Simulation summary

Formula; Symmetry; Functional; Mean atomic volume [Å³ per atom]
Li2FeP4O12; Pc; HSE06 hybrid DFT; 12.1
Y4TiSb5; Pmma; r²SCAN+rVV10; 29.9